{"formula": "tetragonal zircon BiVO4", "sg": "I41/amd", "xc": "the study of doping limits (r2SCAN, against HSE06's band edges)", "p-type doping limit above the valence-band top [eV]": 0.98, "n-type doping limit below the conduction-band bottom [eV]": 0.57}